Crystal	Symmetry	Functional	Result	observed
Co2Si	Fm-3m	PBE	density 6.562 g/cm³; mean distance to the nearest neighbour 2.289 Å; lattice constant a 5.286 Å; mean distance from the Co site to its 10 nearest neighbours 2.501 Å	Co2Si (C37, Pnma): density = 7.28 g/cm³
rock-salt boron nitride	-	r2SCAN	density 3.868 g/cm³; mean distance to the nearest neighbour 1.747 Å; lattice constant a 3.493 Å; mean distance from the B site to its 6 nearest neighbours 1.747 Å	BN (phase not stated): density = 2.3 g/cm³ (ceramic, 298 K)
MgHfTa2O8	P2	PBEsol	density 8.325 g/cm³; mean distance to the nearest neighbour 1.953 Å; lattice constant a 4.778 Å; lattice constant b 5.694 Å; lattice constant c 5.081 Å; β of the conventional cell 91.34 °	-
sodium cesium niobium selenide (NaCsNbSe$_2$)	P3m1	PBE	density 4.524 g/cm³; mean distance to the nearest neighbour 2.873 Å; lattice constant a 3.840 Å; lattice constant c 11.70 Å; mean distance from the Cs site to its 3 nearest neighbours 3.343 Å	-
rock-salt germanium monotelluride	-	r2SCAN	density 6.244 g/cm³; mean distance to the nearest neighbour 2.986 Å; lattice constant a 5.972 Å; mean distance from the Te site to its 6 nearest neighbours 2.986 Å	density = 6.19 g/cm³ (β, cubic), a = 6.01 Å (β, rock-salt, high-temperature phase, stable above 630-700 K)
magnesium copper oxide (MgCu$_2$O$_3$)	Imm2	PBE	density 4.650 g/cm³; mean distance to the nearest neighbour 1.971 Å; lattice constant a 3.345 Å; lattice constant b 9.954 Å; lattice constant c 4.276 Å; mean distance from the Cu site to its 4 nearest neighbours 1.976 Å	-
body-centered cubic iridium	-	PBEsol	density 21.85 g/cm³; mean distance to the nearest neighbour 2.667 Å; lattice constant a 3.080 Å; shortest distance from Ir to another atom 2.667 Å	Ir (phase not stated): density = 22560 kg/m³ (150 K)
ZnSnN2	R-3m	PBEsol	density 7.884 g/cm³; mean distance to the nearest neighbour 2.223 Å; lattice constant a 3.167 Å; lattice constant c 15.43 Å; mean distance from the Sn site to its 6 nearest neighbours 2.211 Å	-